Within r2SCAN+rVV10, a neutral Sc atom on Al's site in clean AlN(0001)-2×2 with Al adatoms (1.00 nm² cell) (remark: this method missed its lab check; includes a rearrangement of the surface) is found to have a segregation energy from the fifth atomic layer to an adatom's place (negative if favourable) of 0.64 eV.
Within rev-vdW-DF2//r2SCAN+rVV10, a neutral Be atom on In's site in clean InN(0001)-2×2 with In adatoms (1.30 nm² cell) (remark: r2SCAN+rVV10 missed its lab check; includes a rearrangement of the surface; its electronic state is in doubt; the polar slab has an unscreened field; the reference's carrier lies at the surface, so it depends on that one's depth) is found to have a segregation energy from the fifth atomic layer to an adatom's place (negative if favourable) of 1.24 eV.
Within rev-vdW-DF2//r2SCAN+rVV10, a neutral Sn atom on In's site in 2×2 In adatom structure of clean InN(0001) (1.30 nm² simulation cell) (remark: r2SCAN+rVV10 missed its lab check; the polar slab has an unscreened field) is found to have a segregation energy from the fifth atomic layer to an adatom's place (negative if favourable) of -0.23 eV, a segregation energy from the fifth atomic layer to the top atomic layer (a site that bears an adatom) (negative if favourable) of -0.53 eV and a segregation energy from the fifth atomic layer to the third atomic layer (negative if favourable) of -0.20 eV.